DFT results

Within HSE06, interstitial Zn in rutile SnO2 in P42/mnm (remark: further charges may be stable) is found to have a (+1/+2) thermodynamic transition level below the conduction band edge of 0.10 eV and a (0/+1) thermodynamic transition level below the conduction band edge of 0.03 eV.